First-principles data

orthorhombic ZrNb (No. 59); DFT (r2SCAN); permittivity at 633 nm (ε1) -6.6; permittivity at 633 nm (ε2) 19
trigonal SrYPt2Ga2 (No. 164); DFT (r2SCAN); permittivity at 633 nm (ε1) -9.1; permittivity at 633 nm (ε2) 11
hexagonal HoRhSn (No. 189); DFT (r2SCAN); permittivity at 633 nm (ε1) 9.2; permittivity at 633 nm (ε2) 15
Mg4Rh7P6 (Im-3m); DFT (r2SCAN); permittivity at 633 nm (ε1) 9.9; permittivity at 633 nm (ε2) 31
trigonal SrIn2Sn2 (No. 164); DFT (r2SCAN); permittivity at 633 nm (ε1) 19; permittivity at 633 nm (ε2) 23
CaCu5-type YbNi5; DFT (r2SCAN); permittivity at 633 nm (ε1) -8.7; permittivity at 633 nm (ε2) 21
monoclinic Pt4BiP (No. 12); DFT (r2SCAN); permittivity at 633 nm (ε1) 0.48; permittivity at 633 nm (ε2) 23
tetragonal LaPdSn5 (No. 123); DFT (r2SCAN); permittivity at 633 nm (ε1) -15; permittivity at 633 nm (ε2) 25